Within r²SCAN+rVV10 shifted to the HSE06 gap, Np(BH<sub>4</sub>)<sub>4</sub> in P4<sub>2</sub>/nmc, No. 137 is found to have a n<sub>⊥c</sub> (λ = 589 nm) of 1.63 and a n<sub>c</sub>(589 nm) of 1.64.